First-principles data

amorphous In-Ga-Zn-O (In:Ga:Zn = 1:3:6), O atom (bonded to 1 In, 2 Ga and 1 Zn; 2.83 Å from the defect) at an O vacancy holding two H (charge 0; as two H on metals; the missing O was bonded to 2 Ga and 1 Zn; nearest metals Ga at 1.8 Å, Ga at 1.9 Å, Zn at 2.5 Å, Ga at 2.6 Å and Zn at 3.2 Å) by LAK on r²SCAN geometries (remark: such values missed their lab check; a learned potential made the glass; the sign means little, as η is near 1) → quadrupole coupling C_Q of ¹⁷O -3.94 MHz
GaN, substitutional Cd impurity at the Ga site next to a substitutional Mg impurity at the Ga site (Cd(Ga)–Mg(Ga)), ground-state structure at each charge state q by r2SCAN meta-GGA (remark: the pair may not be bound; not checked against measurements) → transition level above valence band (-1/-2) 0.78 eV, pressure coefficient of the transition level's height above the valence band (-1/-2) 4 meV/GPa, pressure coefficient of the transition level's depth below the conduction band (-1/-2) 31 meV/GPa
TiSi2 in Fddd, free-standing 0.87 nm thick (111) film, with a the shortest axis and c the longest, 14 atomic layers, both faces Si-terminated and cut 0.28 Å above the next Si layer, with 4.4 Cl atoms/nm² adsorbed in an ordered layer on the top face, 300 K, current along [10-1] by PBEsol on rescaled r²SCAN geometries (remark: not checked against measurements) → ballistic conductance per width (Fermi level shifted by -0.2 eV) 4.06 G₀/nm, ballistic conductance per width (Fermi level shifted by -0.1 eV) 3.51 G₀/nm, ballistic conductance per width (Fermi level shifted by +0.1 eV) 4.19 G₀/nm, ballistic conductance per width (Fermi level shifted by +0.2 eV) 4.20 G₀/nm
α-cristobalite SiO2(101) surface with 4.9 single silanol groups per nm², band of the antisymmetric deformation of CH3 bonded to N (mixed with the umbrella of CH3 bonded to N; 12 modes per cell) at the reacting site after the step La-O-H* + Hf(NMe2)4 → La-O-Hf(NMe2)3* + HNMe2 (earlier: LaCp3 binds at O-H and loses Cp as CpH, then H2O replaces the grafted group's Cp with OH, releasing CpH (twice)), computational cell 1.6 nm² in area by DFT (PBEsol) (remark: not checked against measurements; another conformer than in r2SCAN+rVV10; other bonds also changed, which the equation doesn't show; the product may have lower forms; rough, from few k-points) → infrared intensity (per cell, summed over both in-plane directions) 62 km/mol
4H-SiC, substitutional N impurity at the C site next to a substitutional P impurity at the C site (N(C)–P(C)), ground-state structure at each charge state q by r2SCAN meta-GGA (remark: its two charges lie on unlike sites or axes; not checked against measurements) → transition level above valence band (+1/0) 2.24 eV, pressure coefficient of the transition level's height above the valence band (+1/0) 6 meV/GPa, pressure coefficient of the transition level's depth below the conduction band (+1/0) -3 meV/GPa
clean Ir(111), surface Ir atom (bonded to 9 Ir, and to Ti and I of the adsorbate; 0.1 Å above the adsorbate-free surface's top heavy atom; one of 3 alike) beside intact adsorbed TiI4, coverage = 0.98/nm2 by r²SCAN on r²SCAN+rVV10 geometries (remark: partly dissociated, with a bond stretched by over 18%; at best metastable, as a reacted form is lower) → Bader charge of Ir (ground state) -0.24 e, Bader charge of Ir (with the core hole, counting its charge) -0.36 e, range of the initial-state Ir 4f7/2 shifts over the like atoms (highest less lowest) 0.10 eV
interstitial O in amorphous In-Ga-Zn oxide (In:Ga:Zn = 3:1:2), at a site where it rests at charge 0 as a peroxide ion, with O bonded to Ga at 1.86 Å, In at 2.27 Å, and O bonded to Zn at 2.02 Å, In at 2.32 Å, Fermi level at the conduction band minimum, against ½O2 by HISS (remark: a learned potential made the glass; not checked against measurements, and a related check on crystals missed; one site in one model) → formation energy (charge -2) -1.36 eV
the reaction CH3CH2I* → CH3CHI* + H* on Ru(0001) precovered with 4.9 I per nm², 1.02 nm² cell by harmonic transition-state theory on rev-vdW-DF2 (remark: this method missed its lab check on clean surfaces' barriers) → log10 of the forward rate constant in s⁻¹ (200 °C) 3.2, log10 of the forward rate constant in s⁻¹ (300 °C) 4.8, log10 of the forward rate constant in s⁻¹ (400 °C) 5.9, log10 of the backward rate constant in s⁻¹ (300 °C, per site at unit coverages) 7.5
amorphous In-Ga-Zn-O (In:Ga:Zn = 4:1:1), In atom (bonded to 5 O; 3.21 Å from the defect) at interstitial H (charge -1; as H on metal; nearest metals Zn at 1.6 Å, In at 2.4 Å, Ga at 2.9 Å, In at 3.0 Å and In at 3.0 Å) by LAK on r²SCAN geometries (remark: such values missed their lab check, which had only other elements; a learned potential made the glass; usually not the lowest form at this charge) → quadrupole coupling C_Q of ¹¹⁵In -219 MHz
interstitial O near the Al2O3/Al0.25Ga0.75N(0001) interface, 0.5 Å into the Al0.25Ga0.75N from interface 1, the Ga face, (0001), of Al0.25Ga0.75N against Al2O3, bonded to 1 Al + 3 Ga at charge +2, bonded to 1 Al + 2 Ga at charge -2, Fermi level at the VBM of Al0.25Ga0.75N, against O2 molecules by HISS (remark: one site in one model; includes a wider rearrangement of the stack; its depth differs with its charge; not checked against measurements) → formation energy (charge -1) 4.36 eV
C vacancy with added 3 H near the interface of nitrided SiO2 on the polar faces of 4H-SiC, nitrided SiO2/4H-SiC interface 1 (Si face, (0001)), 3.8 Å into the 4H-SiC by HISS (remark: one site in one model; not checked against measurements) → binding energy (positive if bound) relative to 3 free H atoms (charge +2 before and after) 5.09 eV, binding energy (positive if bound) relative to 3 free H atoms (charge +1 before and after) 7.67 eV, binding energy (positive if bound) relative to 3 free H atoms (charge 0 before and after) 7.21 eV, binding energy (positive if bound) relative to 3 free H atoms (charge -1 before and after) 7.29 eV, binding energy (positive if bound) relative to 3 free H atoms (Fermi level at the VBM of 4H-SiC) 6.52 eV, binding energy (positive if bound) relative to 3 free H atoms (Fermi level at mid-gap of 4H-SiC) 7.67 eV
amorphous In-Ga-Zn-O (In:Ga:Zn = 3:2:1), O atom (bonded to 3 In; 3.09 Å from the defect) at an O vacancy holding two H (charge +2; as one H on metal and a hydroxyl; the missing O was bonded to 3 In and 1 Ga; nearest metals In at 2.1 Å, In at 2.2 Å, Ga at 2.4 Å, In at 2.4 Å and Ga at 3.7 Å) by r2SCAN meta-GGA (remark: not checked against measurements; a learned potential made the glass; without the cell's charged background, about 0.2 eV higher per unit of positive charge; with the core hole its sign may differ) → initial-state O 1s binding-energy shift (relative to its element's mean in the defect-free film) -0.83 eV, initial-state O 1s binding-energy shift (relative to the same atom without the defect) 0.33 eV
(111)-oriented germanium in which every top surface atom carries one H atom, etch step (*Ge)SiBr3 + HBr(g) → *GeH + SiBr4(g) (HBr breaking the last Si-Ge back bond), simulation box with 1.25 nm² in-plane area by HSE06-D3(BJ)//r²SCAN+rVV10 (remark: not checked against measurements) → adsorption energy before reaction (negative if bound) -0.30 eV, reaction energy (from the separated reactants to the separated products) 0.14 eV
pristine (10-10)-oriented slab of wurtzite-phase ZnO, surface Zn atom (bonded to 3 O, and to N of the adsorbate; 0.1 Å below the adsorbate-free surface's top heavy atom; one of 2 alike) beside the adsorbed product of the step Sn(NMe2)4 → Sn(NMe2)3* + NMe2*, coverage = 0.75/nm2 by r²SCAN on r²SCAN+rVV10 geometries (remark: the product may have lower forms) → Bader charge of Zn (ground state) 1.25 e, Bader charge of Zn (with the core hole, counting its charge) 1.81 e
amorphous Ga2O3 (a-Ga2O3), Ga atom (bonded to 4 O at 1.79 to 1.87 Å), no defects, quench #7 by HSE06 on r²SCAN geometries (remark: such values missed their lab check; a learned potential made the glass) → quadrupole coupling C_Q of ⁷¹Ga -19.9 MHz
alpha-Al2O3, interstitial Fe (Fe(i)), ground-state structure at each charge state q by r2SCAN meta-GGA (remark: the spin is unsure; not checked against measurements) → transition level above valence band (+2/+1) 4.10 eV, pressure coefficient of the transition level's height above the valence band (+2/+1) 9 meV/GPa, pressure coefficient of the transition level's depth below the conduction band (+2/+1) 41 meV/GPa